Simulation summary

r2SCAN+rVV10 gives S-covered ZrN(100) at a coverage of 14.3 S atoms/nm², starting from the clean surface (cell area 0.84 nm²) (remark: a rebuilt layer, which a real surface needn't reach; its electronic state is in doubt; the slab may be too thin) a mean Bader charge before the modification (lifted surface Zr bonded to 4 S of the added atoms) of 1.99 e, a mean Bader charge after the modification (lifted surface Zr bonded to 4 S of the added atoms) of 2.22 e, a mean length of the intact back bonds to N before the modification (lifted surface Zr bonded to 4 S of the added atoms) of 2.293 Å and a mean length of the intact back bonds to N after the modification (lifted surface Zr bonded to 4 S of the added atoms) of 2.098 Å.